α-cristobalite SiO2(101) with 4.9 single silanols per nm², reaction O-H* + Si(nPr)Cl3 → O-SiCl3* + C3H8 (first ligand exchange), 1.63 nm² cell / transition-state theory on ωB97M-V//r2SCAN+rVV10 with a CCSD(T) cluster correction (remark: r2SCAN+rVV10 missed its lab check on barriers) / log10 k_ads→TS (k in s⁻¹) at 300 °C: -6.7 / log10 k_ads→TS (k in s⁻¹) at 400 °C: -4.0
2×1-reconstructed clean Si(001), reaction NH3(g) → NH2* + H* (dissociative adsorption; NH2 goes to the Si atom and H to the Ge atom) at neighbouring atoms of two dimers in one row (bare Si and bare Ge), lateral cell area of 2.36 nm² / transition-state theory on rev-vdW-DF2//r2SCAN+rVV10 (remark: r2SCAN+rVV10 missed its lab check on barriers; a state with two lone dangling bonds may have a lower, spin-polarized form; the adsorbed state is at another site) / log10 k_ads→TS (k in s⁻¹) at 400 °C: 5.5 / log10 k_ads→TS (k in s⁻¹) at 600 °C: 7.1 / log10 k_ads→TS (k in s⁻¹) at 800 °C: 8.1 / log10 k_ads→TS (k in s⁻¹) at 1000 °C: 8.8
Si(111), with one H on each top Si atom, etch step (*Si)GeH(OH)2 + HF(g) + H2O(g) → *SiH + GeHF(OH)2(g) + H2O(g) (HF breaking the last Ge-Si back bond, with H2O as the proton's relay), 1.15 nm² cell / transition-state theory on HSE06-D3(BJ)//r2SCAN+rVV10 with a CCSD(T) cluster correction (remark: r2SCAN+rVV10 missed its lab check on barriers) / log10 of the elementary-step rate constant in s⁻¹ from the adsorbed state at T = 25 °C: -22.6 / log10 of the elementary-step rate constant in s⁻¹ from the adsorbed state at T = 250 °C: -7.3 / log10 of the elementary-step rate constant in s⁻¹ from the adsorbed state at T = 600 °C: 0.7
otherwise H-covered 4H-SiC(0001) with bilayer steps, reaction Cl* + H* → HCl(g) (recombinative desorption) at an atom of a step's edge and the lower terrace's nearest (C-Cl and Si-H), 2.62 nm² cell / transition-state theory on rev-vdW-DF2//r2SCAN+rVV10 (remark: r2SCAN+rVV10 missed its lab check on barriers) / log k (base 10, s⁻¹), 1100 °C: 5.8 / log k (base 10, s⁻¹), 1350 °C: 7.1 / log k (base 10, s⁻¹), 1600 °C: 8.0